Crystal; Space group; Functional; Result; measured
Sr5P3H; P63/mcm; r2SCAN+rVV10; "m* of holes parallel to the (001) plane 0.46 m_e; hole effective mass along [001] 0.20 m_e"; -
Sr2PtCu2; Immm; r2SCAN; "ε″ (interband, 0.5 eV) 49; ε″ (interband, 0.75 eV) 29; ε″ (interband, 1 eV) 14; ε″ (interband, 1.25 eV) 12; ε″ (interband, 1.5 eV) 14; ε″ (interband, 2 eV) 8.5"; -
Tl5AuCl4; I4/m; r2SCAN+rVV10; heat of formation -0.90 eV per atom; -
CrVO4; C2/m; r2SCAN+U; "computed derivative of the smallest direct gap with respect to ln V 2.70 eV; log-log slope of magnetic moment versus volume -0.05; bulk modulus B 158 GPa"; CrVO4 (CrVO4-type, Cmcm): bulk modulus = 63 GPa
La2Sc2CSb2; I4/mmm; r2SCAN; "number of electrons in occupied 5d states per La atom 2.2; number of electrons in occupied 4f states per La atom 0.2; occupied La 4f band center relative to the Fermi level -1.95 eV; number of electrons in occupied 3d states per Sc atom 1.7; number of electrons in occupied 2p states per C atom 3.4; occupied C 2p band center relative to the Fermi level -2.47 eV"; -
Y2Ni3RuAs4; P-4m2; r2SCAN; "log-log slope of magnetic moment versus volume 2.42; bulk modulus B 140 GPa"; -
Bi10Se3; R-3m; r2SCAN+rVV10; "Bi-6s N(EF) per eV per Bi atom 0.007; Bi-6p N(EF) per eV per Bi atom 0.074; Se-4p N(EF) per eV per Se atom 0.025"; -
CuAsSe; Pnma; r2SCAN; occupied Se 4p band center relative to the Fermi level -4.18 eV; -